Task: estimate the r2SCAN result for HfV2O6 [C2/m].
Answer: average O 1s screening shift 1.16 eV

Q: What does r2SCAN give for Cu6Mn9O20 [Cm]?
A: The average O 1s screening shift is 0.34 eV.

Task: estimate the r2SCAN result for As2 Cu5 O10 [P-1, triclinic].
Answer: average O 1s screening shift 1.34 eV

Task: estimate the r2SCAN result for SnNb2O6 [C2/c].
Answer: average O 1s screening shift 1.03 eV

Q: What does r2SCAN give for R-Nb2O5 [C2/m]?
A: The average O 1s screening shift is 1.26 eV.

Task: estimate the r2SCAN result for ScNb2O6 [P42/mnm] (element: O).
Answer: average O 1s screening shift 0.56 eV

Task: estimate the r2SCAN result for GaTa3O9 [Pmc21] (element: O).
Answer: average O 1s screening shift 1.47 eV